Calculated properties

Q: What does HSE06 give for a neutral vacant C site (Va(C)) (next to 1 Nb, 4 Ta and 1 Ti) in C4NbTa2Ti (#123) (32-atom cell)?
A: The N(E) within ~0.4 eV of EF is 0.269 states/eV per atom.

Task: estimate the HISS result for neutral Zr on the Al site (Zr(Al)) in Al3Cu2PdZr3 (#157) (27-atom cell).
Answer: N(E) within ~0.4 eV of EF 0.364 states/eV per atom

Task: estimate the r²SCAN result for Se substituting for O (site 1 of 4) in BaNb7O9 (P4/mmm) (1 in 18).
Answer: N(E) within ~0.4 eV of EF 0.229 states/eV per atom

Q: What does WC give for an Au-for-Pt substitution (Au(Pt)) in AlCaPtSr (#160) (14.3% Au)?
A: The N(E) within ~0.4 eV of EF is 0.759 states/eV per atom.

Task: estimate the r²SCAN result for Pt substituting for Ga in Heusler Co2MnGa (Fm-3m) (1 in 8).
Answer: N(E) within ~0.4 eV of EF 0.751 states/eV per atom, spin polarization P close to the Fermi level -11.30 %, net magnetic moment of the simulation cell (spin only) 42.12 Bohr magnetons and largest single-site spin moment (m_max) 3.202 Bohr magnetons

Q: What does r²SCAN give for neutral Rh on the Ir site (Rh(Ir)) in Ir2Mg3RhSn3 (#189) (27-atom cell)?
A: The N(E) within ~0.4 eV of EF is 0.414 states/eV per atom.

Task: estimate the HSE06 result for neutral As on the Te site (As(Te)) in AsLa2Te (#123) (32-atom cell).
Answer: N(E) within ~0.4 eV of EF 0.317 states/eV per atom

Task: estimate the PBEsol result for CNb2 (#62).
Answer: N(E) within ~0.4 eV of EF 0.489 states/eV per atom